DFT results

r²SCAN+rVV10//rev-vdW-DF2 run on cyclo[CCHCH(O)CHCH]* → CHCH(O)CHCHC* on W(110) (remark: the same calculation in rev-vdW-DF2 missed its lab check) finished: activation barrier relative to the adsorbed reactant = 0.41 eV
r²SCAN run on interstitial H in amorphous In-Zn-O with an In/Zn atomic ratio of 1/2, charge 0, with H bonded to Zn at 1.70 Å, In at 1.96 Å, and 2.17 Å from the nearest O (remark: a learned potential made the glass) finished: net charge on H by Bader partitioning = -0.26 e
rev-vdW-DF2 run on Ge in place of one Mo atom 2.3 Å below the stepped Mo(321) surface finished: signed vertical distance of Ge above the clean slab's top atoms = -2.37 Å, deviation of the germanium atom from the regular lattice position = 0.05 Å, r(Ge–nearest Mo) = 2.65 Å, atoms-in-molecules (AIM) charge of germanium = -0.33 e, greatest distance moved by a host atom = 0.15 Å
HSE run on IGZO (P2/m), selenium-for-oxygen substitution, Ga and Zn ordered in rows, charge +3, spin 1/2, on the O site with 1 Ga and 3 In at a mean 2.15 Å, about C1 symmetry, nucleus: In with 6 O at 2.15 to 2.27 Å, 3.2 Å from the atom with the most spin (remark: this charge is never the stable one; the isotropic part lacks core polarization) finished: isotropic part of the ¹¹⁵In hyperfine interaction = -51.8 MHz, b(¹¹⁵In) (A∥ = a + 2b) = -1.62 MHz
HSE06-D3(BJ)//r²SCAN+rVV10 with a ωB97M-V cluster correction run on α-quartz SiO2(10-10) with 7.6 vicinal silanols per nm², etch step (*O)3Si(OH) + HF(g) + HF(g) → (*O)3SiF + HF(g) + H2O(g) (HF replacing OH, with a second HF as the proton's relay), 1.31 nm² cell (remark: r2SCAN+rVV10 missed its lab check on barriers) finished: activation barrier relative to the adsorbed reactants = 0.99 eV, energy of the transition state with respect to the infinitely separated reactants = -0.05 eV, backward barrier from the surface-bound products = 0.88 eV, effective activation energy Ea,eff (largest rise from any state to any subsequent state, desorption included) = 1.09 eV
CCSD(T)//ωB97X-D3(BJ) run on the gas-phase dissociative electron attachment e⁻ + C2H5F → CH2F⁻ + CH3, parent molecule: fluoroethane (remark: not checked against measurements) finished: thermodynamic energy threshold E_thr at 0 K = 3.72 eV
PBEsol ΔSCF on r²SCAN+rVV10 geometries run on adsorbate-free Co(0001), O atom (in ClMoO2; bonded to Mo, and to 3 Co of the surface) of reacted MoO2Cl2 (split into ClMoO2 (on Co) and Cl (on Co)), coverage 1.19 per nm² (remark: not checked against measurements; other products may be lower) finished: ΔBE(O 1s) vs. O bonded to Mo in MoO2Cl2(g) (adsorbate-free surface work function Φ added) = -2.59 eV
B2GP-PLYP-D3(BJ)//ωB97X-D3(BJ) run on gas-phase ion-pair formation e⁻ + GaMeBr → GaBr⁻ + CH3⁺ + e⁻ (remark: not checked against measurements) finished: thermodynamic energy threshold E_thr at 0 K = 10.34 eV
HSE06 ΔSCF on r²SCAN+rVV10 geometries run on OH-terminated m-ZrO2(-111) (4.5 bridging OH nm⁻²), S atom (bonded to H and C, and to Zr of the surface; donating an H bond to O) of intact adsorbed EtSH, coverage 0.75 per nm² (remark: not checked against measurements; at best metastable, as a reacted form is lower) finished: S 2p3/2 BE shift from S bonded to H and C in ethyl mercaptan vapor = -0.97 eV
r²SCAN+rVV10 run on one Rh atom on free-standing nanoporous graphene with a pore made by removing one carbon hexagon, its 6 rim atoms replaced by O, at the transition state for passing through finished: energy cost of deforming the sheet = 0.04 eV
r²SCAN ΔSCF on r²SCAN+rVV10 geometries run on adsorbate-free Ru(0001), Ru atom (bonded to 8 C, and to 3 Ru of the surface) of intact adsorbed RuCp2, coverage 0.99 per nm² (remark: not checked against measurements; partly dissociated, with a bond stretched by over 18%; at best metastable, as a reacted form is lower; less sure for a transition metal in a compound) finished: core-level Ru 3d5/2 binding-energy shift (relative to Ru bonded to 10 C in gaseous RuCp2, after adding the adsorbate-free surface's work function) = -0.77 eV, initial-state part of the Ru 3d5/2 shift (relative to Ru bonded to 10 C in gaseous RuCp2, after adding the adsorbate-free surface's work function) = 2.23 eV, final-state (screening) part of the Ru 3d5/2 shift (relative to Ru bonded to 10 C in gaseous RuCp2, after adding the adsorbate-free surface's work function) = -3.00 eV
PBEsol on rescaled r²SCAN geometries run on titanium aluminide (P4/mmm), sulfur trapped by the titanium vacancy, S next to 4 Ti and 8 Al, including the vacancy's formation, S taken from H2S with release of H2, removed Ti referred to the pure element (remark: not checked against measurements; run without spin, though r2SCAN would give the crystal moments) finished: heat of solution without zero-point correction = 0.00 eV, solution energy including r2SCAN zero-point energy = -0.10 eV
transition-state theory on r²SCAN-D4//PBE0-D3(BJ) with Lindemann falloff run on gas-phase reaction Sc(N(CH3)2)3 → ScH(N(CH3)2)2 + CH3NCH2 (remark: the same calculation in ωB97M-V missed its lab check on main-group rates; the saddle lies below the separated products) finished: log10 of an upper bound on the rate constant in s⁻¹ at 300 °C, in 100 Pa of N2 = 1.0
r²SCAN with HSE06 band edges run on c-boron nitride, antimony-for-boron substitution (remark: an unsure finite-size correction) finished: zero-phonon line (ZPL) for hole capture at q = +1 = 3.94 eV, lattice relaxation energy for hole capture by the +1 charge state = 0.98 eV, average phonon energy ⟨ħω⟩ for hole trapping at a defect of charge +1 = 109 meV, lower-bound estimate of the Huang–Rhys parameter S for hole trapping in charge state +1 = 9.0, classical NMP hole-capture barrier (initial charge state +1) = 2.23 eV, full width at half maximum of the emission band at 300 K for hole capture at charge +1 = 0.78 eV
r²SCAN ΔSCF on r²SCAN+rVV10 geometries run on clean TiN(100), Si atom (in C3H9Si; bonded to 3 C, and to N of the surface) of the adsorbed product of the step SiMe3Cl → SiMe3* + Cl*, coverage 0.86 per nm² (remark: its lab check passed, but had no case like this; the product may have lower forms) finished: EB(Si 2p3/2) (EF = 0, calibrated to one experimental line) = 101.61 eV
r²SCAN run on V_O–2F complex near the interface of a-HfO2 on a-InGa3Zn2O8, 1.0 Å into the amorphous HfO2 from interface 1 (remark: one site in one model; a metastable level in HSE06; the glass itself may hold the carrier; the same calculation in HSE06 missed its lab check) finished: ε(+2/+1) − E_VBM, a-InGa3Zn2O8 = 0.61 eV
binary-encounter-Bethe (BEB) theory on Hartree-Fock orbitals with an ωB97M-V threshold run on gaseous NiBr2, name: nickel dibromide (remark: not checked against measurements; Hartree-Fock's electronic state may differ from DFT's) finished: total electron impact ionisation cross-section at 12 eV = 0.278 Å², total electron impact ionisation cross-section at 15 eV = 2.10 Å², total electron impact ionisation cross-section at 20 eV = 4.76 Å², total electron impact ionisation cross-section at 30 eV = 7.90 Å², total electron impact ionisation cross-section at 50 eV = 10.2 Å², total electron impact ionisation cross-section at 70 eV = 10.4 Å²
DFT-LDA run on (Zn, Hf)-codoped w-AlN with Zn on 16.7% and Hf on 16.7% of cation sites, (0001) film at +3% biaxial strain, one quasi-random Al32Zn8Hf8N48 cell (remark: not checked against measurements) finished: lattice constant a = 3.288 Å, lattice constant c = 4.838 Å
ωB97M-V//ωB97X-D3(BJ) run on gaseous Ru(chd)(CO)2, name: dicarbonyl(1,3-cyclohexadiene)ruthenium finished: C-centred 2p character of the orbital holding the additional electron in the structurally relaxed anion = 43 %, Ru-centred 4d character of the orbital holding the additional electron in the structurally relaxed anion = 29 %, Ru-centred 5s character of the orbital holding the additional electron in the structurally relaxed anion = 9 %, O-centred 2p character of the orbital holding the additional electron in the structurally relaxed anion = 8 %, excess-electron MO fraction outside the free atoms' occupied AO shells (optimized anion) = 7 %, rms radius of the added electron's orbital at the anion equilibrium geometry = 2.1 Å
r²SCAN ΔSCF run on zinc-blende InP (F-43m), C on P's site, charge -1, atom: In with 1 C at 2.23 Å and 3 P at 2.61 Å, 2.2 Å from the defect (remark: such values missed their lab check, which had only other elements; one k-point can split like atoms by about 0.3 eV) finished: EB(In 3d) − EB(In 3d, perfect crystal) = -0.48 eV, In 3d BE shift due to initial-state effects, relative to the perfect lattice = -0.51 eV, screening contribution to the In 3d binding-energy shift with respect to the pristine crystal = 0.03 eV
r²SCAN-D4/SMD//B3LYP-D4 run on Si–Si bond cleavage in the SiGe cluster model SiH(GeH3)2-SiH3 by F⁻ in aqueous solution, 3 further explicit waters, etchant at 1 mol/L, associative path (remark: this method missed its lab check) finished: Gibbs free energy of the reactant complex relative to the separated reactants at 25 °C = 36.7 kJ mol⁻¹, relative free energy ΔG of the adduct IM1 at 25 °C (separated reactants taken as zero) = 50.0 kJ mol⁻¹, relative free energy of the bond-cleaved second intermediate bearing a new group on its center (25 °C, sum of isolated reactants set to zero) = 109.2 kJ mol⁻¹, relative Gibbs energy of TS3 at 25 °C (Si-O bond formation and H transfer, separated reactants = 0) = 112.6 kJ mol⁻¹, G_rel of the product complex (25 °C, reference: infinitely separated reactants) = -14.3 kJ mol⁻¹
PBE0-D3(BJ)//ωB97X-D3(BJ) run on gas-phase dissociative ionization e⁻ + Hdmae → (CH3)2NCH2CH2 + OH⁺ + 2 e⁻, parent molecule: 2-dimethylaminoethanol finished: thermodynamic energy threshold E_thr at 0 K = 16.90 eV
scalar-relativistic CCSD(T) run on an isolated pair of neutral Ne and K atoms, lowest electronic state found, relative to the separate atoms (remark: not checked against measurements) finished: E_int at R = 0.9 Å = 70.39 eV, E_int at R = 1 Å = 49.45 eV, E_int at R = 1.1 Å = 35.73 eV, E_int at R = 1.2 Å = 25.70 eV, E_int at R = 1.3 Å = 18.10 eV, E_int at R = 1.4 Å = 12.49 eV
GGA-PBEsol run on ZB indium arsenide, titanium-for-indium substitution, charge +1 (remark: the host's gap nearly or wholly closes in this functional) finished: on-site IFC of Ti (isotropic) = 10.9 eV/Å²
RPBE//rev-vdW-DF2 run on CH2C(NH2)NH2(a) → CH2C(NH)NH2(a) + H(a) on NiSi(111)-Ni/Si (remark: the surface itself rearranges) finished: activation barrier relative to the adsorbed reactant = 0.78 eV, apparent activation barrier, referenced to the gas-phase reactant = -0.35 eV
scalar-relativistic ωB97M-V run on isolated neutral S–Te atom pair, lowest electronic state found, relative to the separate atoms (remark: not checked against measurements) finished: E_int at R = 2.2 Å = -3.478 eV
ωB97M-V/C-PCM//B3LYP-D4 run on ethylenediamine-promoted hydrolytic cleavage of the Si–N bond of Si(NHSiH3)2F-NHSiH3 (a cluster representing silicon nitride) in water, 3 further explicit waters, etchant at 1 mol/L, associative path (remark: this method missed its lab check) finished: Gibbs free energy of TS4 (Si–N cleavage and H transfer) relative to the separated reactants at 25 °C = 24.0 kJ mol⁻¹, G_rel of the product complex (25 °C, reference: infinitely separated reactants) = -11.2 kJ mol⁻¹
ωB97M-V//ωB97X-D3(BJ) run on CoCl⁻ + F dissociation channel of isolated CoFCl⁻ (remark: not checked against measurements) finished: energy of dissociation at 0 K = 5.92 eV
CCSD(T)//PBE0-D3(BJ) run on gas-phase reaction Al(CH2CHCH2)(CH3)2 → Al(CH2CHCH2)(CH3) + CH3 (remark: not checked against measurements) finished: molar reaction enthalpy at 298 K = 331.1 kJ mol⁻¹
rev-vdW-DF2 run on W((CH3)3CN)2(N(CH3)2) adsorbed on Si-terminated tetragonal WSi2(112) finished: nearest-neighbour W_ads–Si_surf distance = 2.58 Å, shortest W(adsorbate)–W(surface) bond length = 3.37 Å, nearest-neighbour N_ads–Si_surf distance = 1.77 Å, largest C-C bond length inside the adsorbate = 1.54 Å, d_max(W-N) within the adsorbate = 2.27 Å, d_max(C-N) within the adsorbate = 1.50 Å
r²SCAN+rVV10 run on rutile TiO2, (111) film clamped to the lattice of WO2, space group C2/c, the ideal rutile cell's axes a ≤ b (remark: not checked against measurements) finished: a = 4.744 Å, b-axis length = 4.744 Å, lattice parameter c = 2.927 Å, V/f.u. = 32.86 Å3, maximum deviation from 90° of the angles between lattice vectors = 3.5 degrees
HSE06 ΔSCF on r²SCAN+rVV10 geometries run on NH2- and NH-covered beta-phase Si3N4(0001) (6.0 and 6.0 per nm², respectively), surface N atom (bonded to 2 H and Si, and to O of the adsorbate; level with the adsorbate-free surface's top heavy atom) beside adsorbed atomic O, coverage 0.67 per nm² (remark: its lab check passed, but had no case like this; at best metastable, as a reacted form is lower) finished: BE(N 1s) relative to E_vac of the surface prior to adsorption (single-line experimental calibration) = 405.59 eV, binding energy offset of the nitrogen 1s photoemission peak from the substrate's own peak = 5.15 eV